DFT results

SevenNet-0 (machine-learned potential) gives InAl3N3P [Pm, No. 6] an atomic volume of 14.0 Å³/atom.